crystal	symmetry	system	method	E_vac − E_F [eV]	experiment
Hf2Ni3Rh3 (001) surface	Pmmm, #47	outermost layer HfNi, subsurface 2 Rh	r2SCAN	4.2	-
HfFeSi2 (010) surface	Immm, #71	outermost layer Si, subsurface Hf2Fe3	r2SCAN	4.8	-
Ca6InO8 (110) surface	Fm-3m, #225	outermost layer 2 O, subsurface 4 Ca	r2SCAN	3.9	-
MgPd3Al2	P4/mmm	(100) surface, ending in half a plane of Pd over MgAl2	r2SCAN	4.3	-
CaMg2Ag2Sn2 (0001) surface	R-3m, #166	outermost layer half a plane of Ca, subsurface Sn	r2SCAN	2.1	-
delta-Ni2Si (210) surface	-	outermost layer NiSi, subsurface Ni	r2SCAN	5.0	Ni2Si (Pnma): work function = 4.9 eV
Nb2Mn3Ni (0001) surface	P63/mmc, #194	outermost layer half a plane of Ni, subsurface Nb	r2SCAN	3.6	-
Y8SiSe4S3 (10-11) surface	R-3m, #166	outermost layer half a plane of Y, subsurface Se2S2	r2SCAN	2.2	-
half-Heusler ScPtSb (100) surface	-	outermost layer Pt, subsurface ScSb	r2SCAN	3.9	-
EuPtAs	I41md	(001) surface, ending in half a plane of Eu over Pt	r2SCAN	2.5	-
Ca6In2O (110) surface	Fm-3m, #225	outermost layer 2 Ca, subsurface Ca2In2O	r2SCAN	3.2	-
YMgZn (11-20) surface	P-62m, #189	outermost layer half a plane of Mg, subsurface 2 Mg	r2SCAN	3.4	-